Simulation summary

Compound, Space group, System, Theory, Remark, Result
"interstitial fluorine in a stack of a-HfO2 and a-SiO2 between (001)-oriented TiN electrodes, enriched by 1.7 O atoms per nm²", -, "2.6 Å inside the electrode from interface 1 (with the amorphous HfO2), 8.6×10¹³ per cm²", hybrid DFT (HSE06), one site in one model, Bader effective charge of the F atom (negative = electrons gained) -0.85 e
sinoite (disilicon dinitride oxide), -, "point defect Co_Si, charge -1, spin 2, about C1 symmetry, nucleus: Co with 1 O at 1.79 Å and 3 N at 1.88 Å, part of the defect and with the most spin", hybrid DFT (HSE06), -, Voronoi spin population of the atom 3.077 electrons; net s-electron spin within the atom's projector augmented-wave sphere 0.001 electrons; integrated p spin density inside the atomic PAW sphere 0.092 electrons; atomic d spin population ρ_d (PAW sphere) 2.937 electrons
(2×1) Si(100) with one chlorine atom chemisorbed on each atom of the surface dimers, -, "etch step (*Si)2(*SiCl)SiCl + CF3(g) → (*Si)2SiCl(CF3) + *SiCl• (CF3• breaking the Si-Si dimer bond), simulation box with 1.18 nm² in-plane area", r2SCAN+rVV10, -, "transition-state shift in the cell's outward dipole moment, referenced to the surface before the step 0.08 e Å; Hirshfeld charge at the saddle point on the C atom taking part in the reaction 0.24 e; change in outward dipole moment per cell from the initial surface to the adsorbed products -0.05 e Å"
4H-silicon carbide, -, "V_Si-Ga_Si pair, Si(h)–Si(h) pair, M = 1 μB (q = 0), M = 2 μB (q = -1), metastable at q = -1", DFT (r2SCAN), "the same atoms are lower as another defect; may be a broken-symmetry spin state; the spin is unsure; the pair isn't bound at some charges; such barriers missed their lab check, and real ones can be far lower", classical hole capture barrier at charge -1 from the configuration coordinate diagram 0.09 eV; Marcus barrier for hole capture in charge state -1 0.06 eV
bulk PbF2, Fm-3m, etch reaction PbF2(s) + HI(g) → PbFI(g) + HF(g), RPBE//r2SCAN+rVV10, only r2SCAN+rVV10 has a lab check's verdict, net reaction energy per atom removed 0.79 eV
"thermal ALD of Pt on Pt(111) from Pt(CH3)2(cod), then O2, then NH3", -, "doses: 10 Pa for 2 s then 100 Pa for 10 s then 100 Pa for 10 s, with 5 s purges, cod: 1,5-cyclooctadiene", a mean-field microkinetic model on optB88-vdW//rev-vdW-DF2 (worse than guessing on published processes), "this model missed its lab check; the precursor already loosens a ligand as it lands; the model has no sink for the precursor's carbon, so any that stays limits growth; self-limited growth, with solid C favoured", net growth per cycle of platinum at a deposition temperature of 200 °C 1.3 atoms/nm²
gallium(III) nitride (GaN), -, "V_Ga-Mn_Ga pair, charge -3, spin 2, about Cs symmetry, nucleus: Mn with 4 N at 1.83 to 2.07 Å, part of the defect and with the most spin", hybrid DFT (HSE06), not checked against measurements; may be spin-contaminated, nuclear quadrupole coupling constant of ⁵⁵Mn -30.3 MHz; quadrupolar asymmetry parameter η_Q 0.19
"N dangling bond backed by two Si, with the N replaced by O, near the interface of Si3N4 on polar Al0.25Ga0.75N", -, "interface 2, Al0.25Ga0.75N (000-1) (N face)/amorphous Si3N4, d = 1.8 Å into the Si3N4", hybrid DFT (HSE06), one site in one model; not checked against measurements, passivation reaction energy (negative if exothermic) exchanging atoms with O2 molecules and N2 molecules at a Fermi level at mid-gap of Al0.25Ga0.75N -4.34 eV
platinum dialuminide (PtAl2), #225, "CaF2 prototype, tensile axis ∥ [100], constant hydrostatic P = 4 GPa, other σ_ij relaxed, σ = ε = 0 under pressure alone", DFT (r2SCAN), not checked against measurements; approximate; only a few wavevectors were tested, true stress at the onset of the first instability (elastic) 6.97 GPa; tensile ε_eng at instability onset 8.1 %
quartz-type germania, -, point defect Zn_Ge, DD-RSH-CAM, this charge state isn't settled, "shortest Zn–O bond length, q = 0 1.81 Å; displacement of Zn from the lattice site in charge state 0 0.50 Å"
"dicobalt hexacarbonyl tert-butylacetylene adsorbed on hydroxylated rutile SnO2(110), with 4.7 terminal OH and 4.7 bridging OH per nm²", -, "adsorbed as the whole molecule, 0.78 per square nanometre", rev-vdW-DF2//r2SCAN+rVV10, not checked against measurements; depends on the slab's thickness, "adsorption energy, negative when adsorption is favourable -0.74 eV"
"tetragonal (P42/nmc) Hf0.5Zr0.5O2 co-doped with Al on 6.25% and Gd on 6.25% of the cation sites, with compensating vacancies on 3.12% of the O sites", -, "unstressed, disorder represented by a single Hf14Zr14Al2Gd2O62 quasirandom cell", HSE06 on r2SCAN+rVV10 geometries, "not checked against measurements; the tetragonal cell is distorted, and is tetragonal only on average; 4f levels left out", calculated VBM–CBM gap (counting any defect levels) 5.63 eV